Computed values

* Hf3ZrO8 (P1), Sb on Hf's site: the study of a defect in HSE06 (with r2SCAN's lattice and size correction) donor level below the CBM (HSE06) 2.57 eV, acceptor transition level of the defect above the valence band maximum (HSE06) 3.24 eV, depth of the deepest CTL from the closest band edge (HSE06 hybrid functional) 2.57 eV
* BaSm$_5$Al$_3$Si$_9$ON$_{20}$ (#1), fluorine interstitial ($\mathrm{F_{i}}$): the study of a defect in HSE06 (with r2SCAN's lattice and size correction) (remark: 4f levels left out) donor level below the CBM (HSE06) 3.11 eV, acceptor transition level of the defect above the valence band maximum (HSE06) 0.93 eV, depth of the deepest CTL from the closest band edge (HSE06 hybrid functional) 0.93 eV